Simulation summary

Measurements on CoO (NaCl type, Fm-3m) find an ordered moment of 3.8 μB (for Co, extrapolated to 0 K). When zinc-blende cobalt(II) oxide (F$\bar{4}$3m) is calculated with r2SCAN meta-GGA, the largest atomic moment is 2.28 μB, the magnetisation is 0.00 T and the lead of parallel spins over the best other order is -140.3 meV per magnetic atom.
When sillenite bismuth silicon oxide(110) surface is calculated with r2SCAN meta-GGA, the ionization energy is 5.6 eV.